{"formula": "dinickel silicide", "sg": "Pnma", "case": "vanadium interstitial", "xc": "r²SCAN", "remark": "not checked against measurements; it pushes an atom of Ni off its site", "dissolution energy of V, referenced to bulk V [eV]": 3.35}